According to r2SCAN, FrAgH2 (Fd-3m, No. 227) has a formation energy of -0.1 eV per atom.